{"formula": "a single Cu adatom on Cu(111) with a quarter monolayer of S", "xc": "r2SCAN+rVV10", "remark": "not checked against measurements; the added element's arrangement is assumed", "lowest-barrier direction's hop activation energy [eV]": 0.497}
{"formula": "gas-phase ion-pair formation e⁻ + HfCp(NH2) → HfCp⁺ + NH2⁻ + e⁻", "xc": "CCSD(T)//ωB97X-D3(BJ)", "remark": "not checked against measurements; a ground state's spin is unsure", "0 K thermochemical limit for the reaction [eV]": 9.82}
{"formula": "reaction CO* → C* + O* on Ru/Si-terminated CsCl-type RuSi(110)", "xc": "harmonic transition-state theory on rev-vdW-DF2", "remark": "this method missed its lab check on barriers; a much lower path may exist", "log10(k_1/s⁻¹), forward step, T = 200 °C": -17.4, "log10(k_1/s⁻¹), forward step, T = 300 °C": -12.3, "log10(k_1/s⁻¹), forward step, T = 400 °C": -8.6, "base-10 logarithm of the per-site reverse rate constant in s⁻¹ at 300 °C and unit coverages": -2.7, "log10 of the reactive sticking coefficient at 300 °C": -13.1}
{"formula": "single Ru atom on free-standing monolayer 1H-MoSe2 with a V_MoSe3 vacancy complex (one Mo and three neighbouring Se, cut from the upper face)", "xc": "RPBE on r2SCAN+rVV10 geometries", "remark": "not checked against measurements; assumes that the spin changes freely; leaving the opening costs more", "ΔE‡ for downward passage through the sheet, relative to the landing site on the upper face [eV]": 0.98, "permeation barrier through the sheet from the lower side, relative to the adsorption site where the atom lands [eV]": 1.24, "cross-layer diffusion barrier from the global-minimum site [eV]": 1.08}
{"formula": "Ge (Fd-3m) with Pb on 3.12% of the Ge sites (1.4×10²¹ cm⁻³)", "case": "periodic array of neutral dopants, at the undoped r2SCAN lattice, no spin-orbit coupling, conduction band edge taken at L", "xc": "TASK on r2SCAN geometries", "remark": "not checked against measurements", "number of free carriers per dopant atom in the host bands": 0.00}
{"formula": "HF2⁻-induced rupture of the Ge–Ge bond in the model germanium cluster Ge(GeH3)(OH)2-GeH3 in water with NH4⁺ present", "case": "adduct-free direct pathway, 1 M etchant as a preformed complex, 3 added explicit waters", "xc": "r2SCAN-D4/SMD//B3LYP-D4", "remark": "this method missed its lab check; the change with temperature is unreliable; ωB97M-V's barriers for Ge and SiGe are far above those from measured etch rates", "per-bond log10 TST rate (rate in s⁻¹) for 1 M preassociated etchant at T = 80 °C": -6.0}
{"formula": "amorphous In-Ga-Zn oxide (In:Ga:Zn = 3:1:1)", "case": "O atom (bonded to 3 In at 2.06 to 2.19 Å), defect-free, quenched sample 2", "xc": "HSE06 on r2SCAN geometries", "remark": "such values missed their lab check; a learned potential made the glass", "electric quadrupole coupling constant C_Q of the O-17 nucleus [MHz]": 5.55}
{"formula": "amorphous multicomponent oxide with In, Ga and Zn cations in a mole ratio of 1:1:2", "case": "O atom (neighbours Zn at 1.96 Å (which has 4 O), In at 2.05 Å (4 O), In at 2.14 Å (5 O); 2.45 Å from the defect) at an O vacancy (charge +2; the missing O was bonded to 2 In and 1 Ga; nearest metals In at 2.2 Å, Ga at 2.5 Å, In at 2.5 Å, Zn at 3.4 Å and In at 3.9 Å), spectrum broadened by 1 eV, photon energies calibrated using the experimental ZnO peak", "xc": "r2SCAN with half a core hole", "remark": "such values missed their lab check; a learned potential made the glass; includes a lasting rearrangement of the glass", "onset energy of the oxygen K-edge NEXAFS spectrum at the 0.25 Mb level [eV]": 530.66, "spectral centroid E_c of the oxygen K-edge absorption in the range 528 to 548 eV [eV]": 538.19, "position of the 1st of 2 absorption peaks at the O K edge [eV]": 532.1, "photon energy of O K-edge absorption peak 2 of 2 [eV]": 537.0}
{"formula": "amorphous In-Ga-O with In:Ga = 1:5", "case": "O atom (bonded to 1 In and 2 Ga; 2.96 Å from the defect) at an O vacancy holding two H (charge +2; as one H on metal and a hydroxyl; the missing O was bonded to 1 In and 3 Ga; nearest metals Ga at 1.9 Å, Ga at 2.2 Å, Ga at 2.3 Å, In at 2.5 Å and Ga at 3.6 Å)", "xc": "r²SCAN", "remark": "such values missed their lab check; a learned potential made the glass", "electric quadrupole coupling constant C_Q of the O-17 nucleus [MHz]": 5.25, "EFG tensor asymmetry": 0.19}
{"formula": "gaseous MoOI4", "xc": "ωB97M-V//PBE0-D3(BJ)", "remark": "spin-contaminated", "ground-state spin multiplicity (2S+1)": 1}
{"formula": "coherent periodic TiO2/GeO2 multilayer in the anatase structure with (001)-oriented layers", "case": "3 and 1 cation planes in turn, stress-free, space group P-4m2, the ideal anatase cell's axes a ≤ b, single domain at 0 K and fixed strain", "xc": "r2SCAN+rVV10 with PBEsol's Born charges and ε∞", "remark": "this method missed its lab check", "avg. static dielectric constant κ": 28.2, "out-of-plane static relative permittivity": 17.7, "static dielectric constant along a": 33.4, "static dielectric constant along b": 33.4, "static dielectric constant along c": 17.7}
{"formula": "Cu2O(100) with 5.6 bridging OH per nm² (a model of copper's native oxide) versus amorphous SiO2 with 4.1 OH per nm²", "case": "initial uptake of tetrakis(dimethylamido)titanium with no inhibitor, precursor at 10 Pa", "xc": "transition-state theory on rev-vdW-DF2//r2SCAN+rVV10 (no better than guessing on published processes)", "remark": "this method missed its lab check on sticking probabilities; first steps on ideal surfaces, not a film's selectivity; one patch of a glass that a learned potential made; the slab has a lower form; this approach missed its lab check on selectivity; uptake on SiO2 may be too high", "decades of uptake selectivity, oxidised Cu over SiO2, at 150 °C": -0.8, "decades of uptake selectivity, oxidised Cu over SiO2, at 250 °C": -1.7, "decades of uptake selectivity, oxidised Cu over SiO2, at 350 °C": -1.3}
{"formula": "V_O defect in the interface region of a-Al2O3 on a-InGaZnO4", "case": "6.6 Å into the amorphous InGaZnO4 from interface 2, total charge +2, reaction: H in the O vacancy + H on a nearby anion → the vacancy + H2", "xc": "HISS + transition-state theory with a kT/h prefactor", "remark": "one path at one site in one model; the reactants have a lower arrangement; not checked against measurements", "log10(k_f/s⁻¹) with zero-point energy correction at 125 °C": 8.8, "log10(k_f/s⁻¹) with zero-point energy correction at 400 °C": 10.7}
{"formula": "As-site-doped GaAs (F-43m) with 6.9×10²⁰ Ge atoms per cm³ (3.12% of that sublattice)", "case": "periodically repeated neutral dopants, lattice constants fixed at the undoped r2SCAN values, no SOC", "xc": "TASK on r2SCAN geometries", "remark": "not checked against measurements", "v_doped/v_undoped (band velocity at the Fermi surface, supercell folding corrected)": 1.01, "fraction of spectral weight remaining in the unfolded band at the Fermi surface (FS) [%]": 88, "Ge contribution to the band at the Fermi level [%]": 7.7, "replaced-atom character of the undoped band at the Fermi surface [%]": 2.3}
{"formula": "(OH + H)/Si(100)-(2×1) (1 OH and 1 H per dimer, all OH on the same side of the row)", "case": "inhibitor layer of aniline (bound by aniline → C6H6N* + H*, opening a bond of the surface), lateral cell area: 1.18 nm²", "xc": "optB88-vdW//r2SCAN+rVV10", "remark": "r2SCAN+rVV10 missed its lab check on layers' densities and losses; this layer may not form", "full-layer coverage, until sites run out or further molecules gain over 0.5 eV less than the first [molecules per nm²]": 2.5}
{"formula": "amorphous In-Ga-O with In:Ga = 2:1", "case": "O atom (neighbours In at 2.13 Å (which has 6 O), In at 2.16 Å (6 O), In at 2.17 Å (6 O), In at 2.35 Å (6 O); 2.87 Å from the defect) at interstitial H (charge -1; as H on metal; nearest metals In at 1.8 Å, In at 2.2 Å, In at 2.5 Å, In at 3.0 Å and In at 3.2 Å)", "xc": "r²SCAN", "remark": "such values missed their lab check; a learned potential made the glass; usually not the lowest form at this charge; includes a lasting rearrangement of the glass", "electric quadrupole coupling constant C_Q of the O-17 nucleus [MHz]": 2.39, "EFG tensor asymmetry": 0.86}
{"formula": "gas-phase dissociation NHMe → CH2=NH + H", "case": "parent molecule: methylaminyl radical", "xc": "CCSD(T)//ωB97X-D3(BJ)", "remark": "not checked against measurements", "bond dissociation energy at 0 K [eV]": 1.27}
{"formula": "(10-10)-plane 180° domain wall of wz-MgS", "case": "IDB* zigzag inversion domain boundary, -3% biaxial strain perpendicular to the c axis", "xc": "LDA on r2SCAN+rVV10 geometries", "remark": "not checked against measurements", "domain wall energy per unit area [mJ/m²]": 113.1, "ΔE‡ for a one-step displacement of the whole domain wall, per wall area [mJ/m²]": 266.0}
{"formula": "gas-phase reaction Nb(SiH3)F4 → NbF4 + SiH3", "xc": "a collision-limit estimate on PBE0-D3(BJ)", "remark": "not checked against measurements", "upper limit of log10 k∞ (k∞ in s⁻¹) at 200 °C": -1.3, "upper limit of log10 k∞ (k∞ in s⁻¹) at 300 °C": 2.0, "upper limit of log10 k∞ (k∞ in s⁻¹) at 400 °C": 4.2}
{"formula": "MoF5 on Si-terminated tetragonal MoSi2(112)", "xc": "optB88-vdW//rev-vdW-DF2", "remark": "the same calculation in rev-vdW-DF2 missed its lab check", "E_ads (negative if bound) [eV]": -2.87, "formation energy relative to Mo(s), HF(g) and H2(g) [eV]": -3.90}
{"formula": "AlN", "case": "Ge-for-N substitution (GeN), net spin moment: 1 μB for charge 0, 0 μB for charge -1", "xc": "r²SCAN", "remark": "such values missed their lab check", "Franck–Condon energy E_FC in final charge state 0, from the ground-state geometry of initial charge state -1 [eV]": 0.67, "HR factor, q = 0, starting at the q = -1 geometry": 14, "ħω_eff, charge state q = 0, along the 0/-1 configuration coordinate [meV]": 40, "Franck–Condon energy E_FC in final charge state -1, from the ground-state geometry of initial charge state 0 [eV]": 0.70, "HR factor, q = -1, starting at the q = 0 geometry": 14, "ħω_eff, charge state q = -1, along the 0/-1 configuration coordinate [meV]": 41}
{"formula": "(Gd, Nb) co-doped monoclinic Hf0.5Zr0.5O2 (P21/c) with 12.5% Gd and 12.5% Nb on the cation sites", "case": "relaxed lattice parameters and positions (zero stress), one Hf12Zr12Gd4Nb4O64 SQS, no configurational averaging", "xc": "r²SCAN", "remark": "not checked against measurements", "shortest axis of the pseudocubic unit cell [Å]": 5.158, "intermediate-length cell edge in the pseudocubic setting [Å]": 5.238, "longest cell edge in the pseudocubic setting [Å]": 5.337}
{"formula": "near-interface Ge DB (three Ge back bonds) with extra H in HfO2/Ge(001)", "case": "depth 0.4 Å in the Ge, upper (001) face against HfO2, interface 1", "xc": "HISS", "remark": "one site in one model; shallow levels aren't counted; a lower structure may be missing", "charge state stable for all Fermi levels in the Ge band gap [e]": 0.00}
{"formula": "free-standing HfO2 slab (parent phase: polar orthorhombic Pca21, orientation: (001), cation layers: 6)", "case": "polar direction [001], H2O taken up on top and bottom (4 each per 26 Å² cell), faces identified by the polarization of the freshly cut slab", "xc": "HSE06 on r2SCAN+rVV10 geometries", "remark": "not checked against measurements; the film left that phase as it relaxed, and what it became depends on the search; some molecules are loosely bound and turn easily; sensitive to the arrangement of H; the k-mesh can miss a band edge", "ionization energy at the positive polar face [eV]": 5.82, "ionisation energy I of the surface with negative bound charge [eV]": 6.45, "EA (positive polar face) [eV]": 1.04, "electron affinity χ of the negatively poled surface [eV]": 1.68, "computed energy gap (counting any surface states) [eV]": 4.77}